First-principles data

* TiTa2AlC2 in P6_3/mmc, No. 194: GAM electronic density of states near the Fermi level (within about 0.4 eV) 0.281 states/eV per atom
* Ag3Al5 in P2/m, No. 10, neutral Al interstitial, 32-atom simulation cell: rev-vdW-DF2 electronic density of states near the Fermi level (within about 0.4 eV) 0.295 states/eV per atom
* FeCoSb4 in P2/m, No. 10: MS0 electronic density of states near the Fermi level (within about 0.4 eV) 0.216 states/eV per atom, spin polarisation of the electronic states near the Fermi level -7.88 %, maximum site-projected spin moment 0.726 Bohr magnetons
* YAlSi in I4_1md, No. 109, neutral Y monovacancy, 30-atom simulation cell: HISS electronic density of states near the Fermi level (within about 0.4 eV) 0.229 states/eV per atom
* Hf2NbMo3 in R-3m, W substituting for Hf, 1 in 8: TM electronic density of states near the Fermi level (within about 0.4 eV) 0.611 states/eV per atom
* NiCu2Al in P4/mmm, Zn substituting for Al, 12.5% Zn: DFT-LDA electronic density of states near the Fermi level (within about 0.4 eV) 0.406 states/eV per atom
* CuO in P4_2/mmc, No. 131, Au at the Cu position, site fraction 1/16: DFT (PBEsol) electronic density of states near the Fermi level (within about 0.4 eV) 0.557 states/eV per atom
* ZrNi6Al in P4/mmm, No. 123, neutral Zr monovacancy, 32-atom simulation cell: MS-PBEl electronic density of states near the Fermi level (within about 0.4 eV) 0.600 states/eV per atom, spin polarisation of the electronic states near the Fermi level -47.69 %, M_tot per cell 5.732 Bohr magnetons, maximum site-projected spin moment 0.365 Bohr magnetons